First-principles data

According to PBEsol+U, monoclinic CaTaVO6 in Cm (remark: doubtful: it includes the strain energy of another functional's geometry) has an energy relative to the composition-weighted average of CaV2O6 and CaTa2O6 in their C2/m forms of 1.756 meV atom⁻¹.